Calculated properties

formula  space group  system  method  remark  result
gas-phase protolysis of the niobium complex Nb(N(CH3)2)5 by HCOOH to give Nb(N(CH3)2)4(HCOO) + HN(CH3)2  -  -  ωB97X-D3(BJ)  -  r(Nb–O) for the bond formed in the first product 2.21 angstrom; Mayer bond index for the Nb-O bond formed in the first product 0.95; Hirshfeld atomic charge of niobium in product 1 0.85 e; r_H–N (new bond in product 2) 1.01 angstrom; MBO(H–N) for the new bond in the second product 0.98
Ti  P63/mmc  free-standing 1.86 nm thick (0001) film, 8 atomic layers, 300 K, current along [1-100]  DFT (r2SCAN)  not checked against measurements; magnetic here, unlike the bulk, perhaps spuriously; functionals differ widely on its moments  width-normalized ballistic conductance 12.9 G₀/nm; Sharvin conductance per unit area 0.540 ×10¹⁵ S/m²; ballistic conductance per area normalized to the bulk value 0.909; relative conductivity σ/σ_bulk (constant-τ approximation, same τ for both) 0.815; relative contribution of the majority spin channel to the total ballistic conductance 58 %
a-InGaO (In:Ga = 2:1)  -  In atom (bonded to 6 O; 3.70 Å from the defect) at an O vacancy (charge +2; the missing O was bonded to 2 In and 1 Ga; nearest metals Ga at 2.6 Å, In at 2.6 Å, In at 2.8 Å, In at 3.2 Å and In at 3.4 Å)  HSE06 on r²SCAN geometries  such values missed their lab check, which had only other elements; a learned potential made the glass; includes a lasting rearrangement of the glass  C_Q(¹¹⁵In) 214 MHz
5 Ti(C6H6)2 + 2 Si2Cl6 + 6 H2 → Ti5Si4 + 10 C6H6 + 12 HCl (Ti5Si4 solid, all other species gaseous)  -  -  RPBE//rev-vdW-DF2  this method missed its lab check, putting depositions too far uphill  reaction energy without zero-point or thermal corrections -1.14 eV; ΔG_rxn (200 °C, each gas at 1 bar) -7.22 eV; ΔG_rxn (300 °C, each gas at 1 bar) -8.49 eV; ΔG_rxn (400 °C, each gas at 1 bar) -9.74 eV